Within r²SCAN, Ga$_{2}$La$_{8}$Si in No. 12 is found to have a spectral width of the indefinite-permittivity range of 0.00 eV and a mean imaginary dielectric constant ε₂ due to interband transitions at wavelengths of 800 to 2500 nm of 49.